rev-vdW-DF2 run on Bi3InSe6 in R3m, no. 160 finished: mean atomic volume = 28.1 Å³ per atom